Calculated properties

[r²SCAN+SOC] Pb2Sn2SSe3 (space group Pmm2): formation energy from the elements = -0.48 eV atom⁻¹
[PBEsol] HfRuVN3 (space group Imm2, #44): formation energy from the elements = -0.84 eV atom⁻¹
[LDA] Na4Cl3Br (space group Pm-3m, #221) (remark: doubtful: it includes the strain energy of another functional's geometry): formation energy from the elements = -1.91 eV atom⁻¹
[LDA] K2TlAsF6 (space group R3, #146): formation energy from the elements = -2.52 eV atom⁻¹